Computed values

| crystal | case | method | remark | initial-state ΔBE(Ga 1s) vs. the Ga mean in the defect-free film [eV] | initial-state chemical shift of the Ga 1s XPS binding energy from the same atom's defect-free value [eV] |
|---|---|---|---|---|---|
| low-density a-InGaZnO4 (ρ = 4.75 g/cm³) | Ga atom (bonded to 4 O; 3.17 Å from the defect) at interstitial H (charge -1; as H on metal; nearest metals In at 1.9 Å, In at 1.9 Å, Ga at 3.2 Å, Ga at 3.2 Å and Zn at 3.3 Å) | r²SCAN | not checked against measurements; a learned potential made the glass; usually not the lowest form at this charge; includes a lasting rearrangement of the glass; without the cell's charged background, about 0.2 eV higher per unit of positive charge; with the core hole its sign may differ | -0.17 | -0.07 |